With DFT-r2SCAN, we obtain for interstitial H in Ni6Pt5 (P1) a single-atom hydrogen binding energy in the host of -0.25 eV, a ΔV on adding one H atom of 2.7 Å³, a net spin moment change of the simulation cell after inserting one hydrogen atom of -0.63 μB and a decrease in total magnetic moment on adding one H atom of 0.63 μB.

With DFT-r2SCAN, we obtain for interstitial H (Hᵢ) in Mg₂₄Tb₅ (No. 217) (remark: 4f moments left out) a single-atom hydrogen binding energy in the host of 0.56 eV, a ΔV on adding one H atom of 1.6 Å³ and a net spin moment change of the simulation cell after inserting one hydrogen atom of 0.00 μB.

Calculations on interstitial H (Hᵢ) in Zr₂ScN₃ (No. 62) with DFT-r2SCAN yield a single-atom hydrogen binding energy in the host of -1.49 eV, a ΔV on adding one H atom of 2.9 Å³ and a net spin moment change of the simulation cell after inserting one hydrogen atom of 0.00 μB.

Calculations on interstitial H (Hᵢ) in NiWB (No. 62) with DFT-r2SCAN yield a single-atom hydrogen binding energy in the host of -1.13 eV, a ΔV on adding one H atom of 2.5 Å³ and a net spin moment change of the simulation cell after inserting one hydrogen atom of 0.00 μB.

Calculations on interstitial H (Hᵢ) in BeHfSi (No. 194) with DFT-r2SCAN yield a single-atom hydrogen binding energy in the host of -0.59 eV, a ΔV on adding one H atom of 1.0 Å³ and a net spin moment change of the simulation cell after inserting one hydrogen atom of 0.00 μB.

Calculations on interstitial H (Hᵢ) in IrRu₄Si₅ (No. 166) with DFT-r2SCAN (remark: sensitive to the k-mesh) yield a single-atom hydrogen binding energy in the host of -1.62 eV.

With BEEF-vdW, we obtain for interstitial H in TiCoGa5 (P4/mmm) a single-atom hydrogen binding energy in the host of -1.00 eV, a ΔV on adding one H atom of 3.9 Å³ and a net spin moment change of the simulation cell after inserting one hydrogen atom of 0.00 μB.

With DFT-r2SCAN, we obtain for interstitial H (Hᵢ) in C11b PdZr₂ a single-atom hydrogen binding energy in the host of 0.74 eV, a ΔV on adding one H atom of 3.1 Å³ and a net spin moment change of the simulation cell after inserting one hydrogen atom of 0.00 μB.

Calculations on interstitial H (Hᵢ) in orthorhombic PtSi (No. 62) with DFT-r2SCAN (remark: in a cell of 16 atoms) yield a single-atom hydrogen binding energy in the host of -1.37 eV and a ΔV on adding one H atom of 7.3 Å³.

With DFT-r2SCAN, we obtain for interstitial H in antiperovskite Nd3SnN (Pm-3m) (remark: 4f moments left out) a single-atom hydrogen binding energy in the host of -0.02 eV, a ΔV on adding one H atom of 2.6 Å³ and a net spin moment change of the simulation cell after inserting one hydrogen atom of 0.00 μB.

With DFT-r2SCAN, we obtain for interstitial H in Dy6Ni16Be7 (Fm-3m) (remark: 4f moments left out) a single-atom hydrogen binding energy in the host of 1.30 eV, a ΔV on adding one H atom of -2.2 Å³ and a net spin moment change of the simulation cell after inserting one hydrogen atom of 0.00 μB.

With DFT-r2SCAN, we obtain for interstitial H (Hᵢ) in gamma′-Co₃Ta a single-atom hydrogen binding energy in the host of 0.27 eV and a net spin moment change of the simulation cell after inserting one hydrogen atom of -0.94 μB.

Calculations on interstitial H in Ta5N6 (P63/mcm) with DFT-r2SCAN yield a single-atom hydrogen binding energy in the host of -0.60 eV, a ΔV on adding one H atom of 2.5 Å³ and a net spin moment change of the simulation cell after inserting one hydrogen atom of 0.00 μB.

Calculations on interstitial H in Sc2MgZrAs4 (I4/mmm) with DFT-r2SCAN yield a single-atom hydrogen binding energy in the host of -0.94 eV, a ΔV on adding one H atom of 2.1 Å³ and a net spin moment change of the simulation cell after inserting one hydrogen atom of 0.00 μB.

Calculations on interstitial H (Hᵢ) in gamma-Si₃N₄ (No. 227) with DFT-r2SCAN (remark: in a cell of 28 atoms, may include the filling of a band) yield a single-atom hydrogen binding energy in the host of -3.48 eV.

Calculations on interstitial H in Pt5Ge2 (C2/c) with DFT-r2SCAN (remark: in a cell of 14 atoms) yield a single-atom hydrogen binding energy in the host of -0.27 eV and a ΔV on adding one H atom of 2.8 Å³.

With DFT-r2SCAN, we obtain for interstitial H (Hᵢ) in Zn₄OsRu₃Ni₂₄ (No. 123) a single-atom hydrogen binding energy in the host of -0.10 eV, a ΔV on adding one H atom of 1.8 Å³, a net spin moment change of the simulation cell after inserting one hydrogen atom of -0.85 μB and a decrease in total magnetic moment on adding one H atom of 0.85 μB.

Calculations on interstitial H (Hᵢ) in AlNi₃Fe₂ (No. 123) with DFT-r2SCAN yield a single-atom hydrogen binding energy in the host of -0.14 eV, a ΔV on adding one H atom of 1.8 Å³, a net spin moment change of the simulation cell after inserting one hydrogen atom of -0.39 μB and a decrease in total magnetic moment on adding one H atom of 0.39 μB.

Calculations on interstitial H (Hᵢ) in CsCl-type BeNi with DFT-r2SCAN (remark: in a cell of 16 atoms) yield a single-atom hydrogen binding energy in the host of -0.77 eV and a ΔV on adding one H atom of 3.5 Å³.

Calculations on interstitial H (Hᵢ) in Ti₂ZrN₃ (No. 12) with DFT-r2SCAN yield a single-atom hydrogen binding energy in the host of -1.88 eV, a ΔV on adding one H atom of 3.0 Å³ and a net spin moment change of the simulation cell after inserting one hydrogen atom of 0.00 μB.

With r2SCAN+rVV10, we obtain for interstitial H (Hᵢ) in AlZnSbTe (No. 31) a single-atom hydrogen binding energy in the host of -1.57 eV, a ΔV on adding one H atom of -2.7 Å³ and a net spin moment change of the simulation cell after inserting one hydrogen atom of 0.00 μB.

With r2SCAN+rVV10, we obtain for interstitial H (Hᵢ) in SiB₃₁P₃₂ (No. 215) a single-atom hydrogen binding energy in the host of -1.28 eV, a ΔV on adding one H atom of 3.8 Å³ and a net spin moment change of the simulation cell after inserting one hydrogen atom of 0.00 μB.

With DFT-r2SCAN, we obtain for interstitial H in VBe2C2 (P-3m1) a single-atom hydrogen binding energy in the host of -1.54 eV, a ΔV on adding one H atom of 3.9 Å³ and a net spin moment change of the simulation cell after inserting one hydrogen atom of 0.19 μB.

Calculations on interstitial H (Hᵢ) in IrCo₃Zr₂ (No. 166) with DFT-r2SCAN yield a single-atom hydrogen binding energy in the host of -0.01 eV, a ΔV on adding one H atom of 2.4 Å³, a net spin moment change of the simulation cell after inserting one hydrogen atom of -0.17 μB and a decrease in total magnetic moment on adding one H atom of 0.17 μB.

Calculations on interstitial H in RhCu3Be4 (P4/mmm) with DFT-r2SCAN yield a single-atom hydrogen binding energy in the host of -0.88 eV, a ΔV on adding one H atom of 3.3 Å³ and a net spin moment change of the simulation cell after inserting one hydrogen atom of 0.00 μB.

With DFT-r2SCAN, we obtain for interstitial H (Hᵢ) in Ni₆CoGe (No. 225) a single-atom hydrogen binding energy in the host of -0.02 eV, a ΔV on adding one H atom of 2.1 Å³, a net spin moment change of the simulation cell after inserting one hydrogen atom of -0.52 μB and a decrease in total magnetic moment on adding one H atom of 0.52 μB.

Calculations on interstitial H (Hᵢ) in NiCo₅TaHf (No. 71) with DFT-r2SCAN yield a single-atom hydrogen binding energy in the host of 0.28 eV, a ΔV on adding one H atom of 0.8 Å³, a net spin moment change of the simulation cell after inserting one hydrogen atom of -0.97 μB and a decrease in total magnetic moment on adding one H atom of 0.97 μB.

With DFT-r2SCAN, we obtain for interstitial H (Hᵢ) in Al₃LiSiB₂O₁₀ (No. 7) a single-atom hydrogen binding energy in the host of -3.75 eV, a ΔV on adding one H atom of 3.9 Å³ and a net spin moment change of the simulation cell after inserting one hydrogen atom of 1 μB.

With DFT-r2SCAN, we obtain for interstitial H (Hᵢ) in ScPmO₃ (No. 62) (remark: 4f moments left out) a single-atom hydrogen binding energy in the host of -2.85 eV, a ΔV on adding one H atom of 3.1 Å³ and a net spin moment change of the simulation cell after inserting one hydrogen atom of 1 μB.

With DFT-r2SCAN, we obtain for interstitial H (Hᵢ) in BeSiP₂ (No. 122) a single-atom hydrogen binding energy in the host of -1.92 eV, a ΔV on adding one H atom of 2.4 Å³ and a net spin moment change of the simulation cell after inserting one hydrogen atom of 0.00 μB.

With DFT-r2SCAN, we obtain for interstitial H (Hᵢ) in Al₂MgSiN₄ (No. 31) (remark: in a cell of 32 atoms) a single-atom hydrogen binding energy in the host of -2.89 eV and a ΔV on adding one H atom of 2.4 Å³.

Calculations on interstitial H (Hᵢ) in LiSi₂N₃ (No. 60) with DFT-r2SCAN yield a single-atom hydrogen binding energy in the host of -2.88 eV, a ΔV on adding one H atom of 2.7 Å³ and a net spin moment change of the simulation cell after inserting one hydrogen atom of 1 μB.